## HfZrSbAs (P63mc), Nb substituting for Zr, 1 in 8
PET-MAD-S 1.6 (machine-learned potential) results
energy of substitution: 1.62 eV

## palladium copper fluoride (PdCuF<sub>6</sub>) (R-3), substitutional Ni on the Cu site, 1 out of 4
BEEF-vdW results
remark: doubtful: it includes the strain energy of another functional's geometry
energy of substitution: -0.89 eV

## copper manganese gallium selenide (Cu<sub>2</sub>MnGaSe<sub>4</sub>) (I-42m), substitutional Ge on the Ga site, 1 out of 4
r2SCAN meta-GGA results
remark: doubtful: it includes the strain energy of another functional's geometry
energy of substitution: 0.86 eV

## CrAl3 (I4/mmm), Fe substituting for Cr, 1 in 8
DFT (PBEsol) results
energy of substitution: -0.21 eV

## Zn<sub>7</sub>S<sub>4</sub>Se<sub>3</sub> (R3), substitutional P on the Se site, 1 out of 6
r2SCAN+SOC results
energy of substitution: 2.30 eV

## Zr2VSe6, Br substituting for Se in a sheet, 1 in 24
PET-OMat-S (machine-learned potential) results
energy of substitution: -0.82 eV

## SnZrCl6 (R-3), Sb substituting for Sn, 1 in 4
DFT (PBEsol) results
remark: doubtful
energy of substitution: 1.89 eV

## delta-AuSn, substitutional Be on the Au site, 1 out of 16
HSE06 hybrid DFT results
remark: doubtful: it includes the strain energy of another functional's geometry
energy of substitution: 0.94 eV

## 3R β-CuCNS (R3m), Te substituting for N, 1 in 13
r2SCAN+rVV10 results
remark: doubtful: it includes the strain energy of another functional's geometry
energy of substitution: 3.90 eV

## barium palladium zinc germanide (Ba<sub>2</sub>PdZn<sub>4</sub>Ge<sub>3</sub>) (C222), substitutional In on the Zn site (site 1 of 3), 1 out of 12
r2SCAN meta-GGA results
remark: doubtful: it includes the strain energy of another functional's geometry
energy of substitution: 0.08 eV

## D03 Fe<sub>3</sub>Ge, substitutional Bi on the Ge site, 1 out of 8
r2SCAN meta-GGA results
remark: doubtful
energy of substitution: 2.39 eV

## Ca-Pd-Zn compound Ca<sub>2</sub>Pd<sub>3</sub>Zn (R-3m), substitutional Zr on the Ca site, 1 out of 8
DFT (PBEsol) results
energy of substitution: 0.90 eV

## CuAl<sub>3</sub>P<sub>2</sub>Se<sub>2</sub> (P-4m2), substitutional Sn on the P site, 1 out of 8
WC results
remark: doubtful: it includes the strain energy of another functional's geometry
energy of substitution: 2.60 eV

## Sn6Ge5Si (P3m1), Sb substituting for Sn (site 4 of 6), 1 in 24
r2SCAN+D3(BJ) results
energy of substitution: 0.19 eV

## iridium nickel silicide (IrNiSi<sub>4</sub>) (R-3m), substitutional Zn on the Si site (4-fold site), 1 out of 16
r2SCAN meta-GGA results
energy of substitution: 0.40 eV

## chalcopyrite CuBS<sub>2</sub>, substitutional Sn on the B site, 1 out of 8
PET-OMat-S (machine-learned potential) results
energy of substitution: 1.93 eV

## PdNF (P-1), substitutional Cl on the F site, 1 out of 12
DFT (PBEsol) results
energy of substitution: 1.30 eV

## ordered In<sub>0.25</sub>Ga<sub>0.25</sub>Al<sub>0.5</sub>P (I-42m), substitutional Sn on the Al site, 1 out of 16
DFT-LDA results
remark: doubtful: it includes the strain energy of another functional's geometry
energy of substitution: 2.01 eV

## WMo3S2Se6 (Pm), Cr substituting for Mo (site 2 of 3), 1 in 6
DFT (PBEsol) results
remark: doubtful: it includes the strain energy of another functional's geometry
energy of substitution: 0.68 eV

## lanthanum bismuth selenide (La<sub>3</sub>BiSe<sub>2</sub>) (P-3m1), substitutional I on the Se site, 1 out of 8
HSE06 hybrid DFT results
energy of substitution: 1.95 eV

## L10 CoPt (P4/mmm), substitutional Si on the Co site, 1 out of 16
r2SCAN meta-GGA results
energy of substitution: -1.04 eV

## Mo-Al compound MoAl<sub>5</sub> (R-3c), substitutional Cu on the Mo site, 1 out of 8
HSE06 hybrid DFT results
energy of substitution: 2.63 eV

## ZrGe<sub>2</sub>Si<sub>3</sub>N<sub>8</sub> (Imm2), substitutional C on the N site (next to 1 Ge and 3 Si), 1 out of 16
DFT-LDA results
remark: doubtful: it includes the strain energy of another functional's geometry
energy of substitution: 3.83 eV

## magnesium platinum arsenide (MgPt<sub>5</sub>As) (P4/mmm), substitutional Cd on the Mg site, 1 out of 4
PET-OMAD-S (machine-learned potential) results
energy of substitution: 1.64 eV